DFT results

Within r²SCAN, an extra Mo atom in amorphous Ti37Al27C36 (relaxed from the largest voids, mean over sites) (remark: this method missed its lab check; a learned potential made the glass; an estimate, as the glass settled further at some sites; single hops understate the barrier to diffusion) is found to have a solution energy at the easiest hop's saddle against bulk Mo of 1.96 eV. Within r²SCAN, an extra Sn atom in amorphous Cu50Zr50 (relaxed from the largest voids, mean over sites) (remark: not checked against measurements; a learned potential made the glass; other atoms move most in some hops) is found to have a solution energy at the easiest hop's saddle against bulk Sn of 0.58 eV.